DFT results

With AM05, we obtain for cubic O3SrTi (pressurized to 12 GPa) a calculated band gap of 1.88 eV. In the lab, O3SrTi (Pm-3m) at ambient pressure shows a band gap of 3.2 eV (298 K).